Computed values

r2SCAN+rVV10 gives the reaction Me* → CH2* + H* (ligand's decomposition on a metal; following CH4 → Me* + H) on Mo(110) surface, no adsorbates or surface termination groups (1.12 nm² cell) a TS bond length of the C–H bond that is cleaved of 1.59 angstrom and a lower bound on the magnitude of the imaginary frequency at the transition state of 1107 cm^-1. HSE06 on r2SCAN+rVV10 geometries gives wurtzite Ga0.75Sc0.25N with Al on 25% of the cation sites (stress-free, one quasi-random Ga24Sc12Al12N48 cell, uniform polarization reversal through the layered hexagonal structure) a computed Eg (at the transition state) of 3.15 eV. scalar-relativistic LDA predicts that a pair of neutral Zr and Bi atoms in vacuum (lowest electronic state found, relative to the separate atoms) (remark: not checked against measurements; lacks spin-orbit coupling, which matters here) has an interaction energy at a separation of 1.1 Å of 193.6 eV, an interaction energy at a separation of 1.2 Å of 129.7 eV, an interaction energy at a separation of 1.3 Å of 87.27 eV, an interaction energy at a separation of 1.4 Å of 58.58 eV, an interaction energy at a separation of 1.5 Å of 39.12 eV and an interaction energy at a separation of 1.6 Å of 25.92 eV. optB88-vdW//rev-vdW-DF2 gives the reaction CH3CO* → CH3* + CO* on Ni-terminated δ-Ni2Si(100) (axes b < a < c) (remark: the same calculation in rev-vdW-DF2 missed its lab check) an Ea from the adsorbed reactant of 0.95 eV. CCSD(T)//ωB97X-D3(BJ) gives dissociative electron attachment to gas-phase BH2F yielding H⁻ and BHF (remark: not checked against measurements) a 0 K thermochemical threshold energy of 3.73 eV. DFT (PBEsol) gives the band of the skeletal bend at Ti bonded to two F and four O (mixed with the symmetric Ti-F stretch of F bonded to two Ti; motion of the slab's own bonds; 3 modes per cell) on fluorinated rutile TiO2(110), with 5.2 terminal F and 5.2 bridging F per nm² (1.1 nm² cell) (remark: not checked against measurements; one of several forms of this termination; less sure, as it couples to atoms that were held; rough, from few k-points) an in-plane IR intensity per cell (x + y) of 2.0 km/mol. r2SCAN on r2SCAN+rVV10 geometries predicts that an O atom (bonded to O of the surface; accepting 2 H bonds from O) of adsorbed atomic O on hydroxylated (111)-oriented MgO slab with 13.1 bridged OH groups per nm² (coverage 1.09 per nm²) (remark: at best metastable, as a reacted form is lower) has a ground-state q_Bader(O) of -0.59 e. rev-vdW-DF2//r2SCAN+rVV10 gives the reaction Hf* + F* + Htfac(g) → Hf(tfac)* + HF(g) (tfac = trifluoroacetylacetonate) at a top Hf atom (originally bonded to 6 F) on HfF4 (100) (1.52 nm² cell) (remark: not checked against measurements) a reaction energy of ligand uptake of -0.70 eV.